Computed values

Q: What does LDA give for w-indium nitride (under +3.6% shear between [0001] and [1-100])?
A: The lowest optical phonon at the zone centre (negative if imaginary) is 84.83 cm⁻¹.

Q: What does PBE give for NbVO4 (Cmmm)?
A: The magnetic moment is 0.30 μB/atom.